Calculated properties

| Crystal | System | Theory | Remark | Maximum possible log10 k∞ at 200 °C, k∞ in s⁻¹ | Maximum possible log10 k∞ at 300 °C, k∞ in s⁻¹ | Maximum possible log10 k∞ at 400 °C, k∞ in s⁻¹ |
|---|---|---|---|---|---|---|
| the gas-phase reaction B(hmds)3 → B(hmds)2 + hmds | hmds: bis(trimethylsilyl)amido | a collision-limit estimate on ωB97M-V//PBE0-D3(BJ) | not checked against measurements | -25.4 | -16.6 | -10.4 |